DFT results

When NaCuZr2F11 (space group P-1) is calculated with r²SCAN+U, the shortest Cu–F distance is 1.91 Å, the shortest Zr–F distance is 1.95 Å and the shortest Na–F distance is 2.20 Å.
When Pd5Al (space group P-62m) is calculated with r²SCAN, the smallest palladium–palladium separation d_min is 2.71 Å and the shortest Pd–Al distance is 2.73 Å.
When Ni3PdPt12 (space group P4/mmm) is calculated with r²SCAN, the shortest Ni–Pt distance is 2.71 Å, the smallest platinum–platinum separation d_min is 2.71 Å and the shortest Pd–Pt distance is 2.74 Å.
We ran r²SCAN+U on AgMnF5 (space group P-1) and found that its shortest Mn–F distance is 1.82 Å and its shortest Ag–F distance is 2.14 Å.